Calculated properties

* α-quartz SiO2(10-10) with 7.6 vicinal silanols per nm², band of the rock of CH3 bonded to Si (mixed with the antisymmetric Si-C stretch of CH3 bonded to Si; the 2nd highest in wavenumber of 3 such; 2 modes per cell) at the reacting site after the step O-H* + SiMe3(NMe2) → O-SiMe3* + HNMe2, 1.3 nm² cell: r2SCAN+rVV10 (remark: the product may have lower forms) contrib. of named motion to band 57 %
* β-Si3N4(0001) with NH2 and NH coverages of 6.0 and 6.0 nm⁻², band of the Si-N stretch of NH2 bonded to Si (mixed with the motion of the slab's own bonds; 4 modes per cell) at the reacting site before the step N-H* + HfCl4 → N-HfCl3* + HCl, A_cell = 1.5 nm²: rev-vdW-DF2 (remark: not checked against measurements) integrated IR absorption intensity per cell, polarised along the surface normal 77 km/mol
* bare amorphous Al2O3 substrate, Si atom (bonded to N and 3 C) of intact adsorbed SiMe3(NMe2), adsorption density 0.90 nm⁻²: HSE06 ΔSCF on r2SCAN+rVV10 geometries (remark: its lab check passed, but had no case like this; one small patch, and a learned potential made the glass; at best metastable, as a reacted form is lower) E_B(Si 2p3/2) (adsorbate-free surface E_vac = 0, calibrated to one experimental line) 106.97 eV
* Ga7AlAs8 (space group F-43m, #216), Nb(Al) center, ordered alloy: r²SCAN closest niobium–arsenic distance, charge state +2 2.47 Å, displacement of Nb from the lattice site in charge state +2 0.10 Å, closest niobium–arsenic distance, charge state +1 2.52 Å, displacement of Nb from the lattice site in charge state +1 0.06 Å, closest niobium–arsenic distance, charge state 0 2.54 Å, displacement of Nb from the lattice site in charge state 0 0.03 Å
* Si-O acid-hydrolysis TS2 of the SiO2 cluster model Si(OH)2F-OSi(OH)3 with H3O⁺ in water, 4 further explicit waters, etchant at 1 mol/L, associative path; at this point: H transfer: ωB97M-V/SMD//B3LYP-D4 Si-O WBO (bond to leaving group) 0.57, IAO charge on the central Si atom 1.94 e, IAO charge on the leaving O -1.04 e
* W (space group Pm-3n), I trapped at a vacancy, the lowest of the inequivalent W sites, vacancies in equilibrium, under 1 bar each of HI and H2, if no compound forms: PBEsol on rescaled r2SCAN geometries (remark: not checked against measurements) log₁₀ c_eq (dissolved I atoms per host atom, T = 100 °C) -64.7, log₁₀ c_eq (dissolved I atoms per host atom, T = 400 °C) -38.2, log₁₀ c_eq (dissolved I atoms per host atom, T = 800 °C) -25.8
* RuO2 (ruthenia) (space group P42/mnm, #136), bound He–vacancy pair, with the vacancy on the Ru site,, He with 6 O in its coordination shell, energy to create the vacancy included, uptake from He gas, Ru removed to a pure Ru reservoir: RPBE on rescaled r2SCAN geometries (remark: not checked against measurements; run without spin, though r2SCAN would give the crystal moments) E_sol (no ZPE) 3.10 eV, energy of solution corrected for zero-point vibrations using r2SCAN frequencies 3.18 eV
* AlSb (aluminium antimonide) (space group F-43m, #216), O_Sb at the Al core of the 30° Shockley partial dislocation, Burgers vector 1/6⟨112⟩, line along ⟨110⟩, glide plane (111), core structure: glide set, with its core atoms paired along the line, one defect per 17.5 Å of line: HSE06 on r2SCAN geometries (remark: not checked against measurements; includes the potential of a charged line, which depends on the cell) charge transition level ε(+1/-1) at the dislocation core, relative to the bulk VBM 0.94 eV
* Si0.5Ge0.5(100)-(2×1), with one H on each dimer atom, etch step (*Ge)(*Si)Ge(OH)2 + H2O(g) → (*Si)Ge(OH)3 + *GeH (H2O breaking the Ge-Ge back bond; once the site has reacted with 1 H2O), at the Ge that starts bonded to O at 1.79, O at 1.80, Si at 2.40 and Ge at 2.44 Å, whose 2.44 Å bond breaks, 1.22 nm² cell: HSE06-D3(BJ)//r2SCAN+rVV10 (remark: not checked against measurements; one random arrangement of the alloy) binding energy of the reactant to the surface (negative if bound) -0.47 eV, ΔE_rxn from isolated reactants to product 0.38 eV
* FeAl (iron monoaluminide) (space group Pm-3m, #221), [111] tensile deformation with full transverse and shear relaxation: r²SCAN (remark: a lower, probably false magnetic state was set aside; run without spin, though a magnetic state lies lower at the highest stress) true axial stress σ_t under 1% tensile strain 3.70 GPa, true axial stress σ_t under 2.5% tensile strain 8.65 GPa, true axial stress σ_t under 5% tensile strain 15.5 GPa, true axial stress σ_t under 7.5% tensile strain 20.8 GPa, true axial stress σ_t under 10% tensile strain 24.8 GPa, true axial stress σ_t under 12.5% tensile strain 27.6 GPa
* pre-reaction complex of the gas-phase insertion HfI4 + SiF2 → Hf(SiF2I)I3, S = 0: ωB97X-D3(BJ) d(Hf–I) for the bond broken by the reaction 2.78 Å, Hf-I MBO (bond broken on reaction) 0.79, d(Hf–Si) for the bond formed by the reaction 3.52 Å, Mayer bond order (MBO) of the Hf–Si bond created during the reaction 0.03, d(Si–I) for the bond formed by the reaction 2.82 Å, Mayer bond order (MBO) of the Si–I bond created during the reaction 0.54
* first intermediate in silicon nitride etching by aqueous HF, modeled as Si-N cleavage in the SiF3-NHSiH3 cluster, 2 further explicit waters, etchant at 1 mol/L, associative path; at this point: adduct: B3LYP-D4/C-PCM Si(central)–N(leaving) bond length 1.749 Å
* H-covered Ge(111), neutral Te atom on Ge's site, 1.25 nm² cell: r2SCAN+rVV10 average Te-host bond distance d_avg (surface atomic layer) 2.67 Å, mean length of the Te atom's bonds to the host in the fourth atomic layer 2.71 Å, mean length of the Te atom's bonds to the host (in the eighth atomic layer) 2.73 Å, average Te–host bond length in the top atomic layer with the site's H removed 2.68 Å
* Sc(CH3C(O)CHC(CH2)O)(acac) adsorbed on Sc/Si-terminated ScSi(010) (axes c < a < b), acac: acetylacetonate: rev-vdW-DF2 d_max(C-O) within the adsorbate 1.36 Å, d_max(Sc-C) within the adsorbate 2.39 Å
* bare tetragonal SrTiO3(001), SrO-ended, ordered monolayer of the phosphonic acid C18H39O3P (R-PO(OH)2 → RPO3H* + H*, R = octadecyl, H* on a surface anion), areal density 4.95 nm⁻², 3-molecule supercell: optB88-vdW on rev-vdW-DF2 geometries (remark: not checked against measurements) per-molecule reaction energy ΔE_r (from the uncoated surface and gaseous reactant, ΔE_r < 0 favorable) -4.98 eV
* hydroxylated monoclinic-phase HfO2(-111) at 2.3 terminal plus 2.3 bridging OH per nm², reaction O-H* + Si2H6 → O-SiH3* + SiH4 (first ligand exchange), lateral cell size 1.31 nm²: r2SCAN+rVV10 (remark: not checked against measurements) initial-state adsorption energy ΔE_ads (negative if energetically favourable) -0.74 eV, final-state energy with the by-product desorbed, referenced to the isolated reactants -1.23 eV, reaction energy at the best site found, after byproduct desorption and relative to the separated reactants -1.35 eV, energy change on going from infinitely separated reactants to surface-bound products, before any desorb -1.67 eV, E_des of the gas-phase product 0.44 eV
* first intermediate in the aqueous cleavage of the Ge-O bond of Ge(OH)F2-OSiH3 (a cluster model of SiGe's oxide) by F⁻, 3 further explicit waters, etchant at 1 mol/L, associative path; at this point: adduct: ωB97M-V/SMD//B3LYP-D4 Ge-O WBO (bond to leaving group) 0.70, IAO charge on the central Ge atom 1.82 e, IAO charge on the leaving O -0.99 e
* *CH3CC → *CH2CC + *H on Ni2Al3(10-11) (Al-terminated): r2SCAN+rVV10//rev-vdW-DF2 (remark: the same calculation in rev-vdW-DF2 missed its lab check) activation energy from the adsorbed reactant 1.24 eV
* NO adsorbed on a (110) molybdenum surface already carrying 2.3 acetylacetonate groups per square nanometer, 1.75 nm² cell, acac: acetylacetonate: rev-vdW-DF2 (remark: this method missed its lab check on clean surfaces; the layer has a lower arrangement that the search missed; the clean surface's cell may differ in width) ΔE_ads relative to the clean surface (positive = weaker adsorption) 0.19 eV
* beta-gallium sesquioxide (space group C2/m, #12), Si(Ga)-Li(Ga) complex, charge +1, spin 1, on the Ga site with 4 O at a mean 1.84 Å and the Ga site with 4 O at a mean 1.84 Å, about C1 symmetry, nucleus: O with 2 Ga at 1.90 to 2.01 Å and 1 Li at 1.95 Å, 2.95 Å from the atom with the most spin: r2SCAN on HSE06 geometries ¹⁷O nuclear quadrupole coupling e²Qq/h -10.7 MHz, Voronoi spin population of the atom 0.756 electrons
* amorphous indium hafnium oxide (In:Hf = 5:1 in atomic ratio) with interstitial hydrogen, mean across samples: HISS (remark: a learned potential made the glass; not checked against measurements; some of its traps are shallow in r2SCAN, and may ionise in a larger cell) CTL (+1/-1) depth from the CBM, most stable site at each charge -0.36 eV
* gas-phase ligand exchange Ni(CH2CHCH2)Cp + SiF4 → NiCpF + SiF3CH2CHCH2: CCSD(T)//ωB97X-D3(BJ) (remark: not checked against measurements; a large T1 diagnostic) heat of reaction ΔH at 298 K 183.8 kJ/mol
* wurtzite BeO (space group P63mc), F on O's site next to a vacancy of O, in the lowest form on its migration path: GGA-PBEsol (remark: a rival form or path lies close; not checked against measurements) ΔV_rel (q = +1, E_F = E_V) 0.1 Å^3, relaxation volume ΔV_rel of the +1 charge state, Fermi energy at the conduction band edge 7.8 Å^3
* a-InZnO (In:Zn = 5:1), In atom (bonded to 5 O at 2.08 to 2.21 Å), quenched, defect-free, sample ID 6: r²SCAN (remark: such values missed their lab check, which had only other elements; a learned potential made the glass) ¹¹⁵In quadrupole coupling C_Q (eQV_zz/h) 216 MHz, EFG asymmetry parameter η 0.67
* MgO (magnesium monoxide), V(Mg)-Na(Mg) complex, charge 0, spin 3/2, about Cs symmetry, nucleus: O with 5 Mg at 2.13 to 2.22 Å, 2.9 Å from the atom with the most spin: HSE atomic p spin population ρ_p (PAW sphere) 0.614 electrons
* amorphous Al2O3 on bixbyite In2O3(001), O atom (bonded to 2 Al at 1.83 to 1.85 Å and 2 In at 2.26 to 2.34 Å; 4.0 Å from the defect's centre; at the interface) at an O vacancy with 2 N in place of 2 O beside it (charge +4; 0.9 Å into the amorphous Al2O3 from the interface) in a stack: PBEsol ΔSCF on HSE06 geometries (remark: atoms' shifts narrowly missed their lab check; one small model of the interface; includes a wider rearrangement of the stack; atoms move off their sites) core-level O 1s binding-energy shift (relative to the mean line inside the bixbyite In2O3 without the defect) 1.31 eV, initial-state part of the O 1s shift (relative to the mean line inside the bixbyite In2O3 without the defect) 0.65 eV, final-state (screening) part of the O 1s shift (relative to the mean line inside the bixbyite In2O3 without the defect) 0.66 eV
* anatase TiO2 (space group I41/amd), Co on Ti's site: DD-RSH-CAM (remark: less sure for a partly filled d or f shell; this method missed its lab check) transition level ε(4+/3+) measured from the VBM 1.04 eV, transition level ε(4+/3+) measured down from the CBM 3.62 eV
* Ni(tmeda)Cl2 + F → Ni(CH3N(CH2)CH2CH2N(CH3)CH3)Cl2 + HF (gas-phase abstraction), tmeda: tetramethylethylenediamine: r2SCAN-D4//ωB97X-D3(BJ) (remark: the same calculation in ωB97M-V missed its lab check on transition metals' reaction enthalpies; spin-contaminated) heat of reaction ΔH at 298 K -247.6 kJ/mol
* ZrB2 (zirconium boride) (space group P6/mmm, #191), Mg diffusing by the vacancy mechanism, occupying the Zr lattice site, associated with a missing Zr atom: PBEsol on r2SCAN geometries (remark: not checked against measurements; may not be converged with the cell's size) solute–vacancy binding energy (positive = attractive) -0.30 eV
* zincblende boron nitride, B(i) center, charge +1, D2d symmetry, local vibrational mode: the 2nd highest of 2, degenerate: r²SCAN fraction of the mode's kinetic energy localized on the defect's B atom 0.51, fraction of the mode's kinetic energy on one N atom 1.42 Å from the defect B atom 0.23, fraction of the mode's kinetic energy on one N atom 1.43 Å from the defect B atom 0.17, displacement angle θ relative to ⟨110⟩ (defect B) 1 °
* Ni3Si (trinickel silicide) (space group Pm-3m, #221), V(Ni)-C(i) complex: r²SCAN Ω_rel (supercell size: 216 sites) 4.6 Å^3, distance from the point-defect atom to the closest nickel atom 1.78 Å, C–vacancy-centre distance 1.57 Å, Bader charge on the C point-defect atom -0.72 e
* MoS2 monolayer, one impact of a neutral 25 eV Xe atom, incident along the normal, aimed at a point 0.1 Å from the highest Mo atom, on a line that passes 1.77 Å from S at the top and 1.80 Å from S at the top, slab at 0 K: r2SCAN molecular dynamics (remark: one trajectory, not a mean) largest depth attained by Xe along the inward normal from the uppermost host atom (negative above it) -0.32 Å, distance of closest approach between the projectile and any Mo atom 2.23 Å, distance of closest approach between the projectile and any S atom 2.35 Å, peak recoil kinetic energy of any single S atom in the slab 1.50 eV, peak recoil kinetic energy of any single Mo atom in the slab 2.82 eV